We ran r²SCAN+rVV10 shifted to the HSE06 gap on Cs2MgCl4 in Pnma and found that its n (E ∥ a, λ = 589 nm) is 1.64, its real part of the refractive index for E ∥ b at 589 nm is 1.62 and its nc(589 nm) is 1.62. We ran r²SCAN+rVV10 shifted to the HSE06 gap on trigonal RbSrSbCl₆ in P312 and found that its ordinary index no at 589 nm (E ⊥ c) is 1.86 and its nc(589 nm) is 1.83. We ran r²SCAN+U shifted to the HSE06 gap on orthorhombic MnInCrO₄ in Imma and found that its n (E ∥ a, λ = 589 nm) is 2.09, its real part of the refractive index for E ∥ b at 589 nm is 2.08 and its nc(589 nm) is 2.08. We ran r²SCAN+rVV10 shifted to the HSE06 gap on triclinic C₁₆H₁₆O₃ in P1̄ and found that its refractive index at 589 nm for light polarized at 34° to a is 1.66, its index of refraction at 589 nm for light polarized 28° from the c-axis is 1.81 and its refractive index at 589 nm for light polarized at 31° to b is 1.86. When NaLaMgWO6 in C2/m is calculated with r²SCAN shifted to the HSE06 gap, the index of refraction at 589 nm almost perpendicular to the ab-plane is 2.06, the refractive index at 589 nm for light polarized at 4° to a is 2.11 and the real part of the refractive index for E ∥ b at 589 nm is 2.12. When orthorhombic Li₄ZnN₃H₃ in Imm2 is calculated with r²SCAN shifted to the HSE06 gap, the n (E ∥ a, λ = 589 nm) is 2.01, the real part of the refractive index for E ∥ b at 589 nm is 1.96 and the nc(589 nm) is 1.88. We ran r²SCAN+rVV10 shifted to the HSE06 gap on monoclinic C₄H₉Cl₃Sn in P2₁/m and found that its RI (589 nm, ⊥ bc plane) is 1.74, its real part of the refractive index for E ∥ b at 589 nm is 1.74 and its nc(589 nm) is 1.88. We ran r²SCAN+rVV10 shifted to the HSE06 gap on monoclinic AuNbS₃ in P2₁/m and found that its real part of the refractive index for E ∥ b at 589 nm is 3.44, its index of refraction at 589 nm almost perpendicular to the ab-plane is 3.70 and its refractive index at 589 nm for light polarized at 8° to a is 4.12. When rhombohedral InTaF₆ in R3̄m is calculated with r²SCAN shifted to the HSE06 gap, the ordinary index no at 589 nm (E ⊥ c) is 1.68 and the nc(589 nm) is 1.71. We ran r²SCAN shifted to the HSE06 gap on orthorhombic RbHClF in Ima2 and found that its n (E ∥ a, λ = 589 nm) is 1.49, its real part of the refractive index for E ∥ b at 589 nm is 1.52 and its nc(589 nm) is 1.53. We ran r²SCAN+rVV10 shifted to the HSE06 gap on monoclinic Cs₂Ag₃Br₅ in C2/m and found that its index of refraction at 589 nm for light polarized 13° from the c-axis is 1.95, its real part of the refractive index for E ∥ b at 589 nm is 1.96 and its refractive index at 589 nm for light polarized at 35° to a is 1.97. We ran r²SCAN shifted to the HSE06 gap on orthorhombic YCuGeSe₃ in Cmcm and found that its n (E ∥ a, λ = 589 nm) is 4.32, its real part of the refractive index for E ∥ b at 589 nm is 3.52 and its nc(589 nm) is 3.60. When rhombohedral TlAgPb₂Cl₆ in R3 is calculated with r²SCAN+rVV10 shifted to the HSE06 gap, the ordinary index no at 589 nm (E ⊥ c) is 2.11 and the nc(589 nm) is 2.07. We ran r²SCAN+rVV10 shifted to the HSE06 gap on trigonal CsAgOsBr₆ in P312 and found that its ordinary index no at 589 nm (E ⊥ c) is 1.52 and its nc(589 nm) is 1.96. When tetragonal Rb₂K₂OAt₂ in I4/mmm is calculated with r²SCAN+rVV10 shifted to the HSE06 gap, the ordinary index no at 589 nm (E ⊥ c) is 1.85 and the nc(589 nm) is 1.92. We ran r²SCAN+rVV10 shifted to the HSE06 gap on RhTeBr in P3m1 and found that its ordinary index no at 589 nm (E ⊥ c) is 4.51 and its nc(589 nm) is 4.19. We ran r²SCAN shifted to the HSE06 gap on rhombohedral RaTcF₆ in R3̄m and found that its ordinary index no at 589 nm (E ⊥ c) is 1.61 and its nc(589 nm) is 1.62. When rhombohedral Rb₃CuSe₂ in R3̄c is calculated with r²SCAN+rVV10 shifted to the HSE06 gap, the ordinary index no at 589 nm (E ⊥ c) is 1.90 and the nc(589 nm) is 2.10. When orthorhombic BaCu₄Te₃ in Cmcm is calculated with r²SCAN shifted to the HSE06 gap, the n (E ∥ a, λ = 589 nm) is 3.96, the real part of the refractive index for E ∥ b at 589 nm is 3.51 and the nc(589 nm) is 3.71. When monoclinic SrCePuN₃ in P2₁/m is calculated with r²SCAN shifted to the HSE06 gap, the index of refraction at 589 nm for light polarized 32° from the c-axis is 2.42, the real part of the refractive index for E ∥ b at 589 nm is 2.73 and the refractive index at 589 nm for light polarized at 20° to a is 2.96. We ran r²SCAN+U shifted to the HSE06 gap on tetragonal CrHfVO₆ in P4₂nm and found that its ordinary index no at 589 nm (E ⊥ c) is 2.99 and its nc(589 nm) is 3.12. When rhombohedral LiGe₃SbTe₅ in R3m is calculated with r²SCAN shifted to the HSE06 gap with spin–orbit coupling, the ordinary index no at 589 nm (E ⊥ c) is 4.98 and the nc(589 nm) is 6.84. We ran r²SCAN shifted to the HSE06 gap on hexagonal La₃AlVS₇ in P6₃ and found that its ordinary index no at 589 nm (E ⊥ c) is 2.57 and its nc(589 nm) is 2.60. When Y4O4S3 in Amm2 is calculated with r²SCAN shifted to the HSE06 gap, the n (E ∥ a, λ = 589 nm) is 2.78, the real part of the refractive index for E ∥ b at 589 nm is 2.25 and the nc(589 nm) is 2.15. When monoclinic YAg(SO₄)₂ in P2₁/m is calculated with r²SCAN shifted to the HSE06 gap, the refractive index at 589 nm for light polarized at 33° to a is 1.67, the real part of the refractive index for E ∥ b at 589 nm is 1.68 and the index of refraction at 589 nm for light polarized 38° from the c-axis is 1.72. When monoclinic LaAs₂ (lanthanum diarsenide) in Cc is calculated with r²SCAN shifted to the HSE06 gap, the real part of the refractive index for E ∥ b at 589 nm is 4.65, the refractive index at 589 nm nearly normal to the bc plane is 5.02 and the index of refraction at 589 nm for light polarized 5° from the c-axis is 5.17. We ran r²SCAN shifted to the HSE06 gap with spin–orbit coupling on orthorhombic RbKUS₄ in Cmcm and found that its n (E ∥ a, λ = 589 nm) is 2.60, its real part of the refractive index for E ∥ b at 589 nm is 2.83 and its nc(589 nm) is 2.57. When Tl2CdBr4 in Pbam is calculated with r²SCAN+rVV10 shifted to the HSE06 gap, the n (E ∥ a, λ = 589 nm) is 2.27, the real part of the refractive index for E ∥ b at 589 nm is 2.18 and the nc(589 nm) is 2.19. We ran r²SCAN+rVV10 shifted to the HSE06 gap on triclinic SrSn₄Te₆ in P1 and found that its index of refraction at 589 nm for light polarized 31° from the c-axis is 2.43, its refractive index at 589 nm for light polarized at 15° to a is 4.38 and its refractive index at 589 nm for light polarized at 15° to b is 4.53. When orthorhombic MnInF₅ in Immm is calculated with r²SCAN+U shifted to the HSE06 gap, the n (E ∥ a, λ = 589 nm) is 1.47, the real part of the refractive index for E ∥ b at 589 nm is 1.46 and the nc(589 nm) is 1.47. We ran r²SCAN+rVV10 shifted to the HSE06 gap on monoclinic (C₄N₄S₄Cl₂)(PF₆) in C2/c and found that its index of refraction at 589 nm for light polarized 5° from the c-axis is 1.67, its refractive index at 589 nm nearly normal to the bc plane is 1.53 and its real part of the refractive index for E ∥ b at 589 nm is 4.02. We ran r²SCAN+U shifted to the HSE06 gap on monoclinic La₂MnRhO₆ in C2/m and found that its refractive index at 589 nm nearly normal to the bc plane is 2.56, its real part of the refractive index for E ∥ b at 589 nm is 3.23 and its index of refraction at 589 nm for light polarized 8° from the c-axis is 3.49.